Hf2Co2Ir2InGa [No. 115] by r2SCAN meta-GGA => relative change in magnetic moment per unit volumetric strain, (dM/M)/(dV/V) 1.01, bulk modulus (K) 190 GPa
CsAgBaBr4 [P21/m] by r²SCAN+rVV10 => calculated minimum direct energy gap 3.46 eV
K2CuBr5 [No. 107] by r²SCAN+SOC => r²SCAN energy gap with spin-orbit interaction 0.40 eV
ZnNi2O4 [No. 141] by r²SCAN+U => Ni atomic magnetic moment μ(Ni) 0.99 Bohr magnetons
BiTeS [C2/m] by r²SCAN+rVV10 => spectral reflectance R(λ) at 450 nm 45 %, spectral reflectance R(λ) at 550 nm 40 %, spectral reflectance R(λ) at 633 nm 41 %, spectral reflectance R(λ) at 650 nm 41 %
ZnNiFe4O8 [No. 160] by r2SCAN meta-GGA => mean combined spin moment of each Ni atom and the polarization it induces 1.77 Bohr magnetons
TaFeRhGa [No. 216] by r2SCAN meta-GGA => n(Ta 5d) per atom summed over filled states 3.9, centroid of the occupied Ta 5d PDOS (E_F = 0) -3.20 eV, n(Fe 3d) per atom summed over filled states 6.9, centroid of the occupied Fe 3d PDOS (E_F = 0) -1.95 eV, n(Rh 4d) per atom summed over filled states 8.2, centroid of the occupied Rh 4d PDOS (E_F = 0) -3.61 eV
YScSe3 [No. 44] by r²SCAN+rVV10 shifted to the HSE06 gap => calculated absorption onset relative to the band gap 0.69 eV, direct-transition absorption onset at α = 10 × 10⁴ cm⁻¹ 2.93 eV, 589 nm absorption coefficient due to k-conserving transitions 0.00 per μm, ideal solar cell efficiency for a 0.5 μm thick absorber with direct absorption only 9.7 %